[r2SCAN meta-GGA] YScIn₂N₄ [Pm], (001)-plane biaxial strain: -1.5%: cell volume per atom = 12.6 Å^3/atom
[DFT-LDA] SnGe₂SeTe₂ [P3̄m1]: cell volume per atom = 25.5 Å^3/atom